## BaSrCoMnO5 (space group Pmmm)
LDA+U results
density of states within about 0.4 eV of the Fermi level: 0.143 states/eV per atom
spin polarisation near the Fermi level: 33.36 %
largest spin moment on one atom: 3.557 μB

## Ta2N (space group P-31m), neutral N vacancy (site 2 of 2), 27-atom cell
DFT-PBE results
density of states within about 0.4 eV of the Fermi level: 0.442 states/eV per atom

## NbAl12 (space group Im-3, No. 204)
DFT-PBE results
remark: doubtful
density of states within about 0.4 eV of the Fermi level: 0.467 states/eV per atom

## Sn3Ge2Si (space group P3m1, No. 156), Al incorporated on the Sn sublattice (AlSn) (next to 3 Ge and 1 Sn), 1 in every 12 substituted
DFT-PBE results
density of states within about 0.4 eV of the Fermi level: 0.140 states/eV per atom

## ZrTa2C3 (space group C2/m, No. 12), W incorporated on the Ta sublattice (WTa) (site 2 of 2), 12.5% W doping
DFT-PBEsol results
density of states within about 0.4 eV of the Fermi level: 0.317 states/eV per atom

## La2MnFeSi2 (space group P-4m2, No. 115), neutral vacancy on the Mn sublattice (VMn), supercell of 24 atoms
DFT (LDA) results
density of states within about 0.4 eV of the Fermi level: 1.036 states/eV per atom
spin polarisation near the Fermi level: -22.27 %
net spin moment of the cell: 5.375 μB
largest spin moment on one atom: 2.035 μB

## Na2MnTa3O8 (space group R3m, No. 160)
DFT-PBEsol results
density of states within about 0.4 eV of the Fermi level: 0.266 states/eV per atom
spin polarisation near the Fermi level: -4.11 %
largest spin moment on one atom: 4.082 μB

## Ba2HfTaO6 (space group P4/mmm, No. 123), Cl incorporated on the O sublattice (ClO) (next to 1 Hf and 1 Ta), 1 in every 18 substituted
DFT (LDA) results
density of states within about 0.4 eV of the Fermi level: 0.197 states/eV per atom

## La8Sn5Pb (space group I-4, No. 82)
DFT-PBEsol results
density of states within about 0.4 eV of the Fermi level: 0.699 states/eV per atom
energy of mixing from La4Pb3 and La4Sn3 in the I-43d structure: -0.062 meV/atom

## rock-salt LaAs, Sn incorporated on the As sublattice (SnAs), 6.25% Sn doping
RPBE results
remark: doubtful
density of states within about 0.4 eV of the Fermi level: 0.252 states/eV per atom

## Se3S (space group Im-3m, No. 229)
PW91 results
density of states within about 0.4 eV of the Fermi level: 0.484 states/eV per atom

## LaPd2Ga3 (space group P6/mmm, No. 191)
DFT-PBEsol results
density of states within about 0.4 eV of the Fermi level: 0.426 states/eV per atom

## ThCr2Si2 (space group I4/mmm, No. 139), neutral H interstitial defect (H_i), supercell of 25 atoms
DFT-PBEsol results
density of states within about 0.4 eV of the Fermi level: 0.833 states/eV per atom
net spin moment of the cell: 0.001 μB
largest spin moment on one atom: 1.917 μB

## B2 RuAl
MS2 results
density of states within about 0.4 eV of the Fermi level: 0.716 states/eV per atom

## Mg4CoO5 (space group R-3m, No. 166), N incorporated on the O sublattice (NO) (site 1 of 3), 20% N doping
DFT (LDA) results
remark: doubtful: the average over energy may be far from the value at the Fermi level itself, and can even change the other way
density of states within about 0.4 eV of the Fermi level: 0.019 states/eV per atom

## TaMo3S6Te2 (space group P-6m2, No. 187), neutral Ta-on-Mo antisite (TaMo) (next to 6 Te), supercell of 36 atoms
DFT (LDA) results
remark: doubtful
density of states within about 0.4 eV of the Fermi level: 0.313 states/eV per atom